DFT-r2SCAN predicts that fluoborite (Mg3BO3F3) has a mh (∥ ab) of 46 m0 and a hole effective mass along c of 49 m0.
r²SCAN+U gives MoVCaO6 (Cc, #9) an elastic constant C44 of 44.6 GPa, an elastic constant C55 of 44.7 GPa, an elastic constant C66 of 58.6 GPa, an elastic constant C15 of 15.9 GPa, an elastic constant C25 of -18.6 GPa and an elastic constant C35 of 1.8 GPa.
r²SCAN+rVV10 predicts that C9H15N3O6S (P-1, #2) has a closest C–S contact distance of 1.73 angstrom.
r²SCAN+rVV10 gives BiIn2As (P-4m2, #115) an E_form of -0.15 eV atom⁻¹.
r²SCAN+rVV10 predicts that C11H9AgCl4N2O2 (P21, #4) has an EFG tensor eigenvalue Vzz for Ag of -25.4 ×10²¹ V/m² and a quadrupole asymmetry parameter for silver of 0.41.
DFT-r2SCAN gives CrPd2Se4 (P4122, #91) (remark: metallic, and in good metals electrons carry most of the heat) a ratio of bulk to shear moduli (K/G) of 4.29, a longitudinal sound velocity vL of 4.19 km s⁻¹, a vt of 1.76 km s⁻¹, an average elastic wave velocity vm of 2.00 km s⁻¹, a ΘD of 216 K and a minimal lattice thermal conductivity (k_min) of 0.57 W m⁻¹ K⁻¹.
DFT-r2SCAN predicts that Ti3CrLi4S8 (Cm, #8) has an electron effective mass along b of 0.60 m0, an effective electron mass at 5° to the c direction of 1.3 m0 and an electron mass in a direction 5° away from the perpendicular to the b–c plane of 14 m0.
DFT-r2SCAN predicts that Pd6NiSb (C2/m, #12) has a ρλ along the worst axis of 19.7 ×10⁻¹⁶ Ω m² and a current spin polarisation P of 30 %.
r²SCAN+rVV10 gives TaV2Te6 (C2/m) an EFG tensor eigenvalue Vzz for Ta of -19.9 ×10²¹ V/m², a quadrupole asymmetry parameter for tantalum of 0.18, a magnitude of the Ta quadrupole coupling constant of 1529 MHz, a highest ν_NQR(Ta) of 327 MHz, an EFG tensor eigenvalue Vzz for V of 3.92 ×10²¹ V/m² and a quadrupole asymmetry parameter for vanadium of 0.55.
DFT-r2SCAN predicts that Th2FeSe5 (C2/c, #15) has an E_form of -1.60 eV atom⁻¹.
r²SCAN+U predicts that TiO (Pm) has a closest Ti–O contact distance of 1.91 angstrom.
DFT-r2SCAN gives Zn2Pt2Mg3 (C2/m, #12) a Re εr at 633 nm wavelength of -13 and an ε2 at 633 nm of 6.1.
DFT-r2SCAN gives GaScTeO6 (P-31c, #163) a bulk modulus B0 of 178 GPa.
DFT-r2SCAN predicts that SnCrCuS4 (Imma, #74) has an energy separation to the next valence band of the same spin of 0.00 eV.
DFT-r2SCAN predicts that ScMnRh2 (Fm-3m) has a Fermi-level DOS projected onto Sc 3d orbitals (per eV per Sc atom) of 0.32, a Fermi-level DOS projected onto Mn 3d orbitals (per eV per Mn atom) of 0.39 and a Fermi-level DOS projected onto Rh 4d orbitals (per eV per Rh atom) of 0.38.
r²SCAN shifted to the HSE06 gap predicts that Bi2TbO4I (P4/mmm, #123) has an ordinary index no at 589 nm (E ⊥ c) of 2.60 and a nc(589 nm) of 2.48.
r²SCAN+rVV10 predicts that PdMo6Te6 (C2) has a closest Mo–Mo contact distance of 2.63 angstrom, a closest Pd–Te contact distance of 2.65 angstrom and a closest Mo–Te contact distance of 2.77 angstrom.
r²SCAN + SOC gives MnNb2B2 (Immm, #71) a magnetocrystalline anisotropy coefficient of 0.33 MJ/m³ and an E_MAE of 0.12 meV per magnetic atom.
r²SCAN+rVV10 gives Cs2LiBiCl6 (Fm-3m) a volume of 28.9 A^3/atom.
DFT-r2SCAN predicts that Ir4Co3Fe (I4/mmm, #139) has an interband contribution to ε2 at 0.5 eV of 113, an interband contribution to ε2 at 0.75 eV of 88, an interband contribution to ε2 at 1 eV of 64, an interband contribution to ε2 at 1.25 eV of 60, an interband contribution to ε2 at 1.5 eV of 57 and an interband contribution to ε2 at 2 eV of 39.
r²SCAN+rVV10 predicts that In2Cd2HgBr6 (P2/m, #10) has an EFG tensor eigenvalue Vzz for Cd of 4.91 ×10²¹ V/m², a quadrupole asymmetry parameter for cadmium of 0.62, an EFG tensor eigenvalue Vzz for In of -27.5 ×10²¹ V/m², a quadrupole asymmetry parameter for indium of 0.06, a magnitude of the In quadrupole coupling constant of 513 MHz and a highest ν_NQR(In) of 85.4 MHz.
r²SCAN shifted to the HSE06 gap predicts that AlBaLiP2 (C2/m, #12) has a static refractive index n(0) of 2.79, an optical dielectric constant of 7.79, a 589 nm refractive index of 3.16, a birefringence Δn at long wavelengths of 0.127, a birefringence (λ = 589 nm) of 0.233 and an E_onset (direct absorption, α = 1/μm) of 2.13 eV.
DFT-HSE06 predicts that FeMnBr6 (C2/c, #15) has a calculated VBM–CBM gap of 1.25 eV.
r²SCAN+U gives Ga2MnO4 (I-4, #82) a ratio of bulk to shear moduli (K/G) of 3.07, a longitudinal sound velocity vL of 5.45 km s⁻¹, a vt of 2.60 km s⁻¹, an average elastic wave velocity vm of 2.92 km s⁻¹, a ΘD of 365 K and a minimal lattice thermal conductivity (k_min) of 1.0 W m⁻¹ K⁻¹.